Simulation summary

Ca2MgRhO6 in R-3, -3.6% biaxial strain in the (0001) plane, other dimensions held
functional: r2SCAN
remark: not the ground state
net magnetic moment: 0.30 μB/atom